Simulation summary

[DFT-r2SCAN] Ga4Ru3Y2 (space group #69): average atomic basin volume of yttrium from Bader analysis = 15.4 Å^3, average atomic basin volume of ruthenium from Bader analysis = 18.7 Å^3, average atomic basin volume of gallium from Bader analysis = 18.6 Å^3
[r²SCAN+rVV10] C16H12CuN8 (space group C2/c): average atomic basin volume of copper from Bader analysis = 9.3 Å^3, average atomic basin volume of carbon from Bader analysis = 9.7 Å^3, average atomic basin volume of nitrogen from Bader analysis = 17.2 Å^3, average atomic basin volume of hydrogen from Bader analysis = 6.1 Å^3
[r²SCAN+rVV10] CuTeSe2 (space group #8): average atomic basin volume of copper from Bader analysis = 14.5 Å^3, average atomic basin volume of tellurium from Bader analysis = 30.9 Å^3, average atomic basin volume of selenium from Bader analysis = 27.7 Å^3
[DFT-r2SCAN] ZnLaC (space group #12): average atomic basin volume of lanthanum from Bader analysis = 23.0 Å^3, average atomic basin volume of zinc from Bader analysis = 22.7 Å^3, average atomic basin volume of carbon from Bader analysis = 15.3 Å^3
[r²SCAN+rVV10] LaPbNaCl6 (space group #163): average atomic basin volume of sodium from Bader analysis = 8.9 Å^3, average atomic basin volume of lead from Bader analysis = 24.5 Å^3, average atomic basin volume of lanthanum from Bader analysis = 20.9 Å^3, average atomic basin volume of chlorine from Bader analysis = 35.0 Å^3
[r²SCAN+rVV10] Ba3Sb4 (space group #43): average atomic basin volume of barium from Bader analysis = 30.3 Å^3, average atomic basin volume of antimony from Bader analysis = 46.5 Å^3
[DFT-r2SCAN] Hf2O9As2 (space group #12): average atomic basin volume of hafnium from Bader analysis = 10.0 Å^3, average atomic basin volume of arsenic from Bader analysis = 7.7 Å^3, average atomic basin volume of oxygen from Bader analysis = 16.2 Å^3
[DFT-r2SCAN] Ce2PuSb2N2 (space group C2/m): average atomic basin volume of cerium from Bader analysis = 19.8 Å^3, average atomic basin volume of plutonium from Bader analysis = 20.3 Å^3, average atomic basin volume of antimony from Bader analysis = 36.6 Å^3, average atomic basin volume of nitrogen from Bader analysis = 14.1 Å^3
[DFT-r2SCAN] NaSc3(H2PO3)6(HPO3)2 (space group P-1): average atomic basin volume of sodium from Bader analysis = 8.5 Å^3, average atomic basin volume of scandium from Bader analysis = 8.3 Å^3, average atomic basin volume of hydrogen from Bader analysis = 6.5 Å^3, average atomic basin volume of phosphorus from Bader analysis = 3.8 Å^3, average atomic basin volume of oxygen from Bader analysis = 17.4 Å^3
[DFT-r2SCAN] ZnPt2CaSi2 (space group #164): average atomic basin volume of calcium from Bader analysis = 13.7 Å^3, average atomic basin volume of platinum from Bader analysis = 25.5 Å^3, average atomic basin volume of zinc from Bader analysis = 10.9 Å^3, average atomic basin volume of silicon from Bader analysis = 14.8 Å^3
[r²SCAN+rVV10] Nb2IrTe6 (space group C2/m): average atomic basin volume of iridium from Bader analysis = 19.6 Å^3, average atomic basin volume of niobium from Bader analysis = 15.8 Å^3, average atomic basin volume of tellurium from Bader analysis = 31.4 Å^3
[DFT-r2SCAN] Al2RhCr (space group #225): average atomic basin volume of chromium from Bader analysis = 13.6 Å^3, average atomic basin volume of rhodium from Bader analysis = 27.0 Å^3, average atomic basin volume of aluminum from Bader analysis = 7.1 Å^3
[DFT-r2SCAN] Am2SrK3O6 (space group #12): average atomic basin volume of potassium from Bader analysis = 19.4 Å^3, average atomic basin volume of strontium from Bader analysis = 16.9 Å^3, average atomic basin volume of americium from Bader analysis = 17.5 Å^3, average atomic basin volume of oxygen from Bader analysis = 16.2 Å^3
[DFT-r2SCAN] Y3AgAl3 (space group C2/m): average atomic basin volume of yttrium from Bader analysis = 18.3 Å^3, average atomic basin volume of silver from Bader analysis = 29.7 Å^3, average atomic basin volume of aluminum from Bader analysis = 27.2 Å^3
[DFT-r2SCAN] CuZr2 (space group #140): average atomic basin volume of zirconium from Bader analysis = 19.2 Å^3, average atomic basin volume of copper from Bader analysis = 18.5 Å^3
[r²SCAN+rVV10] MnAl2Te4 (space group P-42m): average atomic basin volume of manganese from Bader analysis = 17.1 Å^3, average atomic basin volume of aluminum from Bader analysis = 8.7 Å^3, average atomic basin volume of tellurium from Bader analysis = 46.1 Å^3
[r²SCAN+rVV10] RhBa4I2Cl (space group #10): average atomic basin volume of barium from Bader analysis = 31.4 Å^3, average atomic basin volume of rhodium from Bader analysis = 41.9 Å^3, average atomic basin volume of iodine from Bader analysis = 52.2 Å^3, average atomic basin volume of chlorine from Bader analysis = 33.9 Å^3
[DFT-r2SCAN] IrRhLa (space group #74): average atomic basin volume of lanthanum from Bader analysis = 19.0 Å^3, average atomic basin volume of rhodium from Bader analysis = 17.6 Å^3, average atomic basin volume of iridium from Bader analysis = 19.9 Å^3
[DFT-r2SCAN] Pt9CrV2 (space group #123): average atomic basin volume of vanadium from Bader analysis = 9.1 Å^3, average atomic basin volume of chromium from Bader analysis = 9.7 Å^3, average atomic basin volume of platinum from Bader analysis = 16.6 Å^3
[DFT-r2SCAN] GaHf4C2Te (space group #187): average atomic basin volume of hafnium from Bader analysis = 13.5 Å^3, average atomic basin volume of gallium from Bader analysis = 24.9 Å^3, average atomic basin volume of carbon from Bader analysis = 14.7 Å^3, average atomic basin volume of tellurium from Bader analysis = 26.6 Å^3
[r²SCAN+U] TiAlCa2O5 (space group #9): average atomic basin volume of calcium from Bader analysis = 11.9 Å^3, average atomic basin volume of aluminum from Bader analysis = 3.6 Å^3, average atomic basin volume of titanium from Bader analysis = 8.0 Å^3, average atomic basin volume of oxygen from Bader analysis = 15.2 Å^3
[DFT-r2SCAN] AuCa2Ge (space group #11): average atomic basin volume of calcium from Bader analysis = 15.1 Å^3, average atomic basin volume of gold from Bader analysis = 35.8 Å^3, average atomic basin volume of germanium from Bader analysis = 34.9 Å^3
[DFT-r2SCAN] Pt2NiGe (space group Fmmm): average atomic basin volume of platinum from Bader analysis = 16.9 Å^3, average atomic basin volume of nickel from Bader analysis = 10.4 Å^3, average atomic basin volume of germanium from Bader analysis = 11.4 Å^3
[DFT-r2SCAN] Ti4FeRu5 (space group P4/mmm): average atomic basin volume of titanium from Bader analysis = 9.1 Å^3, average atomic basin volume of iron from Bader analysis = 10.8 Å^3, average atomic basin volume of ruthenium from Bader analysis = 19.0 Å^3